First-principles data

Task: estimate the PBE0-D3(BJ) on r2SCAN+rVV10 geometries result for one Ar atom in densified a-SiO2 (bottleneck of one cell, ring = 8 Si + 8 O, d(bottleneck center–nearest atom) = 1.71 Å in the unperturbed host, guest–host d_min = 2.52 Å for Ar···O) (remark: not checked against measurements; the glass is a bond-switching model).
Answer: permeation energy barrier ΔE_perm (top of the easiest pathway through the glass, with the free gas as zero) 2.09 eV and E_TS − E_min for diffusion (TS: highest point of the easiest path through the glass, min: lowest-energy site) 2.16 eV

Task: estimate the r2SCAN on r2SCAN+rVV10 geometries result for one Xe atom in organosilica glass (SiCOH) with Si:CH3 = 3:2 (model composition Si27C18O45H54) (bottleneck geometry for a single cell: centre to nearest atom of the empty glass 1.54 Å, shortest guest–glass separation Xe···H 2.90 Å) (remark: not checked against measurements; the glass is a bond-switching model).
Answer: permeation energy barrier ΔE_perm (top of the easiest pathway through the glass, with the free gas as zero) 1.26 eV and E_TS − E_min for diffusion (TS: highest point of the easiest path through the glass, min: lowest-energy site) 1.00 eV